Calculated properties

| crystal | method | remark | adsorption energy from the free atom (negative if bound) [eV] |
|---|---|---|---|
| isolated Zn adatom on NH-terminated TiN(111) (1 ML NH on the sites of the next N layer) | rev-vdW-DF2 | the same calculation in r2SCAN+rVV10 missed its lab check on metal adatoms; an idealized termination | -0.167 |